Computed values

We ran rev-vdW-DF2 on Al(CH3)3 on the (110) surface of molybdenum precovered with 2.9 (CH3)3CN species per nm² (A = 1.75 nm²) (remark: an adsorbed state may be short-lived) and found that its d(Al_ads–Mo_surf), shortest is 2.73 angstrom, its d(C_ads–Mo_surf), shortest is 2.46 angstrom, its d(H_ads–Mo_surf), shortest is 2.14 angstrom and its longest aluminum-carbon bond length in the adsorbate is 2.06 angstrom.